DFT results

Compound; Symmetry; Functional; Result
trigonal Cl6 Co1 Na1 Pu1; P-31c; r2SCAN+U; "⟨V_Bader⟩(Na) 9.8 Å^3; ⟨V_Bader⟩(Co) 10.7 Å^3; ⟨V_Bader⟩(Pu) 20.6 Å^3; ⟨V_Bader⟩(Cl) 32.1 Å^3"
tetragonal Ag1 Al2 La3; P4/mmm; DFT-r2SCAN; "interband ε2 at 3 eV 9.8; interband ε2 at 5 eV 4.8"
ZnPtRh2O6; Cmmm; DFT-r2SCAN; "principal EFG component Vzz at the Zn site 9.00 ×10²¹ V/m²; Zn-site field-gradient asymmetry parameter 0.10; magnitude of the Zn quadrupole coupling constant 26.5 MHz; highest nuclear quadrupole resonance frequency of zinc 7.95 MHz; principal EFG component Vzz at the Rh site -6.16 ×10²¹ V/m²; Rh-site field-gradient asymmetry parameter 0.98"
tetragonal B8 Ru7 Sr2; P4_2/m; DFT-r2SCAN; average imaginary part of the interband relative permittivity (800–2500 nm) 18
tetragonal Co1 Ru1 Si1; P4/nmm; DFT-r2SCAN; resistivity–mean free path product along the worst axis 27.3 ×10⁻¹⁶ Ω m²
monoclinic Ga1 O3 V1; P2_1/m; DFT-r2SCAN; ⟨μ_spin(V)⟩ including induced moments 1.9 Bohr magnetons
hexagonal Al3 Sc2 Ti1; P6_3/mmc; DFT-r2SCAN; "Sc 3d projected DOS at the Fermi level (states/eV per Sc atom) 0.87; Ti 3d projected DOS at the Fermi level (states/eV per Ti atom) 1.66; Al 3p projected DOS at the Fermi level (states/eV per Al atom) 0.20"
orthorhombic Bi3 Ca1 Sr1; Pnna; r2SCAN+rVV10; "principal EFG component Vzz at the Sr site -1.29 ×10²¹ V/m²; Sr-site field-gradient asymmetry parameter 0.67; magnitude of the Sr quadrupole coupling constant 9.49 MHz; highest nuclear quadrupole resonance frequency of strontium 1.52 MHz; principal EFG component Vzz at the Ca site 0.91 ×10²¹ V/m²; Ca-site field-gradient asymmetry parameter 0.74"
orthorhombic Ga2 Pd1 Sr2 Zn1; Ibam; DFT-r2SCAN; density of states at the Fermi energy 0.62 per eV per atom
Tl2AcPu3O12; R-3m; DFT-r2SCAN; "nearest-neighbour Pu–O distance 1.84 Å; nearest-neighbour Tl–O distance 2.68 Å; nearest-neighbour Ac–O distance 2.72 Å"
ZrCr2; I41/amd; DFT-r2SCAN; "absorption cross section per particle volume (C_abs/V) for a small sphere immersed in water, 400 to 700 nm 13 μm²/μm³; absorption cross section per particle volume (C_abs/V) for a small sphere immersed in water, 700 to 1350 nm 4.4 μm²/μm³"
orthorhombic Cu4 La3 Zn4; Immm; DFT-r2SCAN; "La 5d electron count per atom (filled states) 2.7; band center ε_5d − EF of occupied La states -2.20 eV; La 4f electron count per atom (filled states) 0.2; band center ε_4f − EF of occupied La states -1.53 eV; Cu 3d electron count per atom (filled states) 9.7; band center ε_3d − EF of occupied Cu states -3.26 eV"
orthorhombic Cr1 N2 W1; Amm2; DFT-HSE06; theoretical band-gap energy 0.06 eV
orthorhombic C5H4INO; Pna2_1; r2SCAN+rVV10 shifted to the HSE06 gap; "long-wavelength index of refraction 1.87; ε_inf 3.49; index of refraction n for 589 nm light 1.93; long-wavelength Δn 0.238; birefringence at a wavelength of 589 nm 0.277; Abbe number 18"
monoclinic As6 Cu1 Ni1; C2/m; DFT-r2SCAN; "As 4p electron count per atom (filled states) 3.4; band center ε_4p − EF of occupied As states -3.89 eV"
Mg8Cu2In; C2/m; DFT-r2SCAN; "Cu 3d projected DOS at the Fermi level (states/eV per Cu atom) 0.039; In 5s projected DOS at the Fermi level (states/eV per In atom) 0.070; In 5p projected DOS at the Fermi level (states/eV per In atom) 0.54"
monoclinic Cu2 In2 S1 Te3; C2; r2SCAN+rVV10; electron effective mass m* 0.08 m₀
Ba3In; P63/mmc; DFT-r2SCAN; "CIELAB lightness 73; a* value 2; b* 0.00; chroma (C*ab) 2"
tetragonal Fe4 Ni15 Sn1; P4/mmm; DFT-r2SCAN; "nearest-neighbour Fe–Ni distance 2.46 Å; first-neighbor distance r(Ni–Ni) 2.46 Å; nearest-neighbour Ni–Sn distance 2.52 Å"
monoclinic Ba2 Ge1 N1 Sn1; P2_1/m; r2SCAN+rVV10; elastic constant C46 -0.4 GPa
monoclinic Bi1 Ga1 In2 S6; C2/c; r2SCAN+rVV10; electron effective mass m* 0.55 m₀
tetragonal Fe1 Ga3 Ni2; P4/mmm; DFT-r2SCAN; "Fe 3d projected DOS at the Fermi level (states/eV per Fe atom) 0.50; Ni 3d projected DOS at the Fermi level (states/eV per Ni atom) 0.41; Ga 4s projected DOS at the Fermi level (states/eV per Ga atom) 0.032; Ga 4p projected DOS at the Fermi level (states/eV per Ga atom) 0.17"
C8H9CoNO6; P-1; r2SCAN+rVV10; "elastic constant C45 -0.5 GPa; elastic constant C46 2.4 GPa; elastic constant C56 -4.3 GPa"
tetragonal Ru1 Zr2; I4/mmm; DFT-r2SCAN; cell volume per atom 19.1 A^3/atom